At the HSE06 level, a sheet of ZrAsBr (+1% biaxial strain in its plane) shows a computed smallest valence-to-conduction band gap at the same k-point of 2.688 eV.
At the HSE06@PBE level, a sheet of InGaSe2 (+2% uniaxial strain along a shortest lattice vector) (remark: doubtful) shows a valence band maximum below the vacuum level of 6.44 eV.
According to GW (G0W0 from PBE), alpha-BeCl2 in Ibam, #72 has a computed bandgap of 9.24 eV.
According to PBEsol, NiRu5Ti4 in P4/mmm, #123 (under biaxial strain of -0.5% in the (110) plane) has a magnetic moment of 0.13 Bohr magnetons per atom.
At the PBE level, Br2IK3 in I4/mmm, #139 shows a hole effective mass (harmonic mean over directions) of 1.173 m₀.
According to PBE+D3(BJ), AsB3InN3 in Pmm2, #25 has a ΔHf of -0.16 eV per atom.
According to MACE-MPA-0 (machine-learned potential), WC-type MoN in P-6m2, #187 (remark: without LO-TO splitting) has an ω_max(Γ) of 520 cm-1.
At the PBEsol level, w-BN (under biaxial strain of -0.75% in the (0001) plane) shows a strain energy of 2.326 meV atom⁻¹ and a mean in-plane stress (negative in compression) of -8.434 GPa.
According to PET-MAD-S 1.6 (machine-learned potential), TiSiC2 in P3m1 has a c44 of 76.07 GPa, a ν (Hill average) of 0.258, a polycrystalline longitudinal sound velocity of 9.545 km s⁻¹, a polycrystalline transverse sound velocity of 5.453 km s⁻¹ and a Debye temperature from elastic constants of 795.0 K.
According to PBEsol, FeCoNi in P2/m (+1.6% uniaxial strain along [001], other dimensions held) has a density of electronic states g(E) within roughly 0.2 eV on either side of the Fermi level of 0.820 states/eV per atom, a spin polarisation of the electronic states near the Fermi level of -62.25 % and a largest on-site spin moment of 2.661 μB.
According to RPBE, rock-salt InN in Fm-3m, #225 has an incompressibility of 149 GPa. In experiments on it, the bulk modulus is 163 GPa (rock-salt, high-pressure phase, zero-pressure value, energy-dispersive XRD).
According to PET-OMat-S (machine-learned potential), Ni4SnZr in F-43m, #216 has a mean atomic volume of 13.8 Å^3/atom.
According to PBE, Co3PdSi2 in P-3m1, #164 (external pressure of 3 GPa) has a mean atomic volume of 11.5 Å^3/atom.
At the LAK level, C2CrMo in P-3m1, #164 shows a density of electronic states g(E) within roughly 0.2 eV on either side of the Fermi level of 0.437 states/eV per atom and an average Fermi velocity of 2.878 10⁵ m/s.
At the PET-OMAD-S (machine-learned potential) level, Ag2IBr in Imm2 shows a ΔHf of -0.31 eV per atom.
At the HSE06@PBE level, CaF4Pb in R-3m, #166 (under biaxial strain of +1% in the (0001) plane) shows a computed bandgap of 5.90 eV.